Within r2SCAN+rVV10//rev-vdW-DF2, the elementary step Ta(CH3)3Cl2* → Ta(CH3)3Cl* + Cl* on the Si termination of TaSi2(10-12) at 6.5 nm⁻² I precoverage (A = 1.53 nm²) (remark: the same calculation in rev-vdW-DF2 missed its lab check on clean surfaces' barriers; the saddle has no imaginary mode on a rigid slab; the surface itself rearranges; the layer rearranges into a higher form than its reference, and a lower one may exist; the search may have missed a lower arrangement of the layer; the saddle is mainly another motion than the bond's breaking; it binds differently on the clean surface) is found to have a ΔΔE_TS (covered − clean, each vs. gas phase) of 2.20 eV.
A B-on-N antisite defect in h-boron nitride (at the measured lattice, charge -1, spin 1/2, about C3v symmetry, nucleus: N with 3 B at 1.44 to 1.45 Å, 3.27 Å from the atom with the most spin, mean of 3 alike) was studied in r2SCAN on HSE06 geometries, where its ¹⁴N quadrupole coupling constant e²qQ/h equals -0.12 MHz and its net spin within the atom's Voronoi cell equals 0.020 electrons.
Cl_O in amorphous Ga-Zn oxide (Ga:Zn = 5:1) (site: O, original bonds: O–Ga 1.81 Å, O–Ga 1.92 Å, O–Zn 2.02 Å) was studied in r2SCAN (remark: a learned potential made the glass; not checked against measurements; one site in one model; the ion has left its site, so it's more like an interstitial near a neutral vacancy; includes a lasting rearrangement of the glass), where its Ec − ε(1-/1+) equals -0.42 eV.
Within HSE06, a-In-Ti-O (In:Ti = 5:1) containing an H_i defect (remark: a learned potential made the glass; not checked against measurements; some of its traps are shallow in r2SCAN, and may ionise in a larger cell) is found to have a between-site standard deviation of EOH − E_hydride (charge state -1, OH adjacent to two trapped electrons) of 0.41 eV.
Within r2SCAN + Kubo-Greenwood on PBEsol geometries, randomly placed Mg atoms on Ti sites in TiSi2 in Fddd (2.9 per 100 lattice sites, or 9% of the Ti sites, atoms at rest, averaged over directions) is found to have a residual resistivity ρ0 of 72.5 μΩ cm and a ρ_res/c (c = defect concentration) of 25 μΩ cm per % of sites.
Substitutional Ga on the Si site neighboring substitutional Mg on the Si site in 4H-silicon carbide (4H polytype, charge 0, spin 3/2, on the hexagonal site of Si and the quasi-cubic site of Si, about Cs symmetry, nucleus: C with 3 Si at 1.86 Å and 1 Mg at 2.17 Å, 3.34 Å from the atom with the most spin) was studied in r2SCAN on HSE06 geometries, where its net spin within the atom's Voronoi cell equals 0.356 electrons.
Cu on the Si site at the (101) twin boundary in MnP-type NiSi (0.99 at/nm² of solute) was studied in PBEsol (remark: not checked against measurements; a lower structure may exist), where its segregation energy relative to the equivalent site in bulk NiSi (negative if bound), most stable site equals -0.10 eV.
Within HSE06, substitutional Zn on the Sn site neighboring a H interstitial in rutile tin dioxide in No. 136 (lowest-energy configuration for each charge state) (remark: the supercell may bias an open shell's anisotropy; not checked against measurements) is found to have a defect level E(0/-1) − Ev, hydrostatic strain with ΔV/V₀ = -1.5% of 0.973 eV, a defect level E(0/-1) − Ev, hydrostatic strain with ΔV/V₀ = +1.5% of 0.995 eV, a CTL (0/-1) referenced to the valence band edge, -2% in-plane biaxial strain on (001) of 0.969 eV, a CTL (0/-1) referenced to the valence band edge, +2% in-plane biaxial strain on (001) of 1.005 eV, an ε(0/-1) − E_VBM for the lowest-energy orientation under [100] uniaxial stress at -1% strain of 0.984 eV and an ε(0/-1) − E_VBM for the lowest-energy orientation under [100] uniaxial stress at +1% strain of 0.987 eV.
Within ωB97M-V//ωB97X-D3(BJ), the reactant complex of the gas-phase protolysis Nb((CH3)3CN)(N(CH3)2)3 + H2O2 → Nb((CH3)3CN)(N(CH3)2)2(OOH) + HN(CH3)2 (singlet) (remark: not checked against measurements) is found to have an enthalpy relative to the separated reactants at 298 K of -35.7 kJ/mol.
Within HSE06, substitutional La on the Al site neighboring substitutional La on the Al site in α-aluminum oxide in No. 167 (charge -1, spin 1/2, about C1 symmetry, nucleus: Al with 6 O at 1.80 to 2.06 Å, 3.39 Å from the atom with the most spin) (remark: the isotropic part lacks core polarization) is found to have a smallest-magnitude principal value of the ²⁷Al hyperfine tensor of 34.5 MHz, a principal ²⁷Al hyperfine coupling of second-largest magnitude of 34.5 MHz and a largest-magnitude principal value of the ²⁷Al hyperfine tensor of 38.3 MHz.
Within rev-vdW-DF2//r2SCAN+rVV10, the reaction Cl* + H* → HCl(g) (recombinative desorption) at two neighbouring rebonded atoms at a step's foot (Si-Cl and Ge-H) on otherwise H-terminated Si(001)-(2×1) with rebonded SB steps (surface supercell of 4.73 nm²) (remark: not checked against measurements) is found to have a ΔE_rxn (separated products) of 2.73 eV.
A substitutional C dopant neighboring a substitutional C dopant in germanium-I (net magnetization 1 μB (q = -1), 0 μB (q = -2)) was studied in r2SCAN (remark: the spin is unsure; the pair isn't bound at some charges; one charge would lose its carrier to a band; such values missed their lab check), where its PL FWHM (0 K, hole capture, initial charge -2) equals 0.08 eV.
CH3 on Rh(111) + 2.5 Me-amd/nm² precoverage (1.57 nm² cell, Me-amd: N,N'-dimethylacetamidinate) was studied in RPBE//rev-vdW-DF2 (remark: the same calculation in rev-vdW-DF2 missed its lab check on clean surfaces), where its adsorption energy E_ads (negative = bound) equals -1.13 eV.
An O atom (bonded to 2 In and 2 Ga; to 1 In and 2 Ga without the defect; 3.08 Å from the defect) at interstitial H (charge -1; as a hydroxyl; nearest metals In at 2.6 Å, In at 2.7 Å, In at 2.7 Å, In at 2.8 Å and In at 2.9 Å) in amorphous multicomponent oxide with In, Ga and Zn cations in a mole ratio of 2:3:1 was studied in r2SCAN (remark: not checked against measurements; a learned potential made the glass; it may ionize in a larger cell; metals trap two of the electrons, and in HSE06 such forms are almost never as stable as charge +1; includes a lasting rearrangement of the glass; without the cell's charged background, about 0.2 eV higher per unit of positive charge; with the core hole its sign may differ), where its initial-state ΔBE(O 1s) vs. the O mean in the defect-free film equals -0.02 eV and its defect-induced initial-state shift in the O 1s binding energy of the same atom equals 0.24 eV.
Within HSE06 ΔSCF on r2SCAN+rVV10 geometries, a C atom (bonded to 2 H, N and C; C-N 1.52 Å, C-C 1.52 Å; one of 3 alike) of intact adsorbed SiH2(NEt2)2 on pristine (0001) facet of β-phase Si3N4 (0.67 nm⁻² coverage) (remark: not checked against measurements; the surface is metastable, as it has a lower form; partly dissociated, with a bond stretched by over 18%; at best metastable, as a reacted form is lower) is found to have a C 1s binding energy shift relative to gas-phase SiH2[N(C2H5)2]2 (C bonded to 2 H, N and C) of 0.31 eV.
Within DD-PBE0 on HSE06 geometries, substitutional N on the O site neighboring a H interstitial in cubic yttria in No. 206 (charge +1, spin 1/2, about C1 symmetry, nucleus: N with 1 H at 1.04 Å and 4 Y at 2.40 to 2.60 Å, part of the defect and with the most spin) (remark: this charge is never the stable one) is found to have an isotropic ¹⁴N hfcc of 20.4 MHz, a dipolar hyperfine coupling T of ¹⁴N (A∥ = A_iso + 2T) of 37.0 MHz and a net spin within the atom's Voronoi cell of 0.744 electrons.
Substitutional B on the Ge site in α-quartz germania in No. 152 (total spin moment of 2 μB in the +1 charge state and 1 μB in the 0 charge state, with a metastable structure in the 0 charge state) was studied in HSE06 (remark: the same atoms are lower as another defect; the carrier changes its orbital on the way; from an extrapolated curve; such barriers missed their lab check, and real ones can be far lower), where its classical hole trapping barrier from configuration-coordinate potential energy curves, defect charge 0 before capture equals 0.06 eV.
The reaction O-H* + GeH4 → O-GeH3* + H2 (first ligand exchange) on α-cristobalite SiO2(101) with a single-silanol density of 4.9 nm⁻² (simulation cell of area 1.63 nm²) was studied in RPBE//r2SCAN+rVV10 (remark: r2SCAN+rVV10 missed its lab check on barriers), where its forward barrier from the adsorbed state equals 2.10 eV, its transition-state energy relative to the separated reactants equals 2.21 eV, its E(TS) − E(adsorbed products) equals 2.11 eV and its overall energy barrier including desorption (largest rise from any state to a subsequent one) equals 2.21 eV.
an Co atom inserted into amorphous Ga2O3 (net charge +2, mean of per-cell minimum-energy sites) was studied in r2SCAN (remark: a learned potential made the glass), where its Bader charge of Co equals 1.22 e and its total spin moment of the cell equals 2 μ_B.
Within ωB97M-V/SMD//B3LYP-D4, the aqueous cleavage of the Ga-O bond of Ga(OH)2(H2O)-OZn(OH)(H2O)2 (a cluster model of an oxide of In, Ga, Zn or Sn, such as IGZO or ITO) by acid hydrolysis with H3O⁺ (3 additional explicit water molecules, 1 M etchant, hydrolysis) (remark: this method missed its lab check; includes the metal's uptake of water; the metal may hold too few waters; forms with a further bridge, which can be much lower, were left out) is found to have a ΔGRC relative to isolated reactants (T = 25 °C) of -59.4 kJ/mol, a G_rel(TS) referenced to separated reactants, Ga-O bond making, Ga-O bond breaking plus H transfer, 25 °C of 7.1 kJ/mol and a ΔG of the product complex vs. separated reactants (25 °C) of -47.1 kJ/mol.
An ordered monolayer of the thiol C11H24OS (R-SH → RS* + ½ H2, R = 11-hydroxyundecyl) on bare Ir(111) was studied in optB88-vdW on rev-vdW-DF2 geometries (remark: this kind of calculation missed its lab check), where its packing density with the lowest energy per molecule among 3.93, 4.49 and 5.24 equals 3.93 molecules/nm².
Within r2SCAN+rVV10, the band of the La-O stretch of O bonded to Hf and three La (mixed with the La-O stretch of OH bonded to three La; the lower in wavenumber of 2 such; one mode per cell) at the reacting site after the step O-H* + O-HfCl3* → (O)2HfCl2* + HCl (earlier: HfCl4 binds at O-H and loses Cl as HCl) on hexagonal La2O3(0001) hydroxylated to 10.0 OH groups per nm² (simulation cell of 1.2 nm²) (remark: one of several forms of this termination; the product may have lower forms; less sure, as it couples to atoms that were held) is found to have a proportion of the band due to the named motion of 44 %.
Within r2SCAN+rVV10, polar orthorhombic Hf0.5Zr0.5O2 (space group Pca2₁) (polar-phase (011) in-plane lattice, ε∥ = 0%, this phase in its lowest-energy epitaxial orientation, single quasirandom Hf16Zr16O64 supercell) is found to have a cell volume divided by the number of cation sites of 33.51 Å3 and an average in-plane normal stress, (σ1 + σ2)/2, tension positive of 0.1 GPa.
the reaction 2 MoCl5(g) + 10/3 (CH3)2NNH2(g) → Mo2N(s) + 10/3 CH3NCH2(g) + 7/6 N2(g) + 10 HCl(g) was studied in r2SCAN+rVV10//rev-vdW-DF2 (remark: this method missed its lab check, putting depositions too far uphill), where its ΔE_elec of reaction equals 2.88 eV, its Gibbs reaction energy at 200 °C, all gases at 1 bar each equals -4.55 eV, its Gibbs reaction energy at 300 °C, all gases at 1 bar each equals -5.82 eV and its Gibbs reaction energy at 400 °C, all gases at 1 bar each equals -7.10 eV.